{"formula": "CoPt2Ni", "sg": "R-3m", "case": "(11-20) surface, 5.3 Å film", "xc": "PBEsol", "γ_surf [J m-2]": 2.40}
{"formula": "ZrGe3", "sg": "Cmcm", "case": "(001) surface, 11.5 Å film", "xc": "HISS", "remark": "doubtful: it includes the strain energy of another functional's geometry", "γ_surf [J m-2]": 1.08}
{"formula": "MgNi2Al", "sg": "Fm-3m", "case": "(110) surface, 6.2 Å film", "xc": "r2SCAN", "γ_surf [J m-2]": 1.55}
{"formula": "Mg2TaPt3", "sg": "P4/mmm", "xc": "LDA", "density of states within about 0.2 eV of the Fermi energy [states/eV per atom]": 0.421}
{"formula": "rutile-type IrO2", "case": "Pd_{Ir} defect, 1 in 8", "xc": "r²SCAN+SOC", "remark": "doubtful: it includes the strain energy of another functional's geometry", "substitution energy [eV]": 1.55}
{"formula": "CaRhAl5", "sg": "P4/mmm", "case": "Cd_{Al} defect (12-fold site), 1 in 20", "xc": "rev-vdW-DF2", "density of states within about 0.4 eV of the Fermi energy [states/eV per atom]": 0.368}
{"formula": "Sn5Ge3Si4", "sg": "P3m1", "case": "Al_{Ge} defect (next to 3 Ge and 1 Sn), 1 in 9", "xc": "SevenNet-0 (machine-learned potential)", "substitution energy [eV]": 0.05}
{"formula": "TlCrOsO6", "sg": "P312", "xc": "HSE06", "computed energy gap [eV]": 0.00}
{"formula": "PbTi2O5", "sg": "Pmmn", "case": "(100) surface, 3.7 Å film", "xc": "PBEsol", "ionization energy [eV]": 6.15}
{"formula": "La3Fe2Cu2Si4", "sg": "Immm", "case": "Vac_{Fe}⁰ defect, 33-atom cell", "xc": "HSE06", "density of states within about 0.4 eV of the Fermi energy [states/eV per atom]": 0.502}
{"formula": "ordered AlP0.6Sb0.4", "sg": "Imm2", "case": "Sb_{i}⁰ defect, 50-atom cell, from the pure elements", "xc": "MACE-MPA-0 (machine-learned potential)", "defect formation enthalpy ΔH_f [eV]": 3.04}
{"formula": "MnFe4Ni5", "sg": "P4/m", "xc": "PBEsol", "ΔE_f [eV atom⁻¹]": -0.02}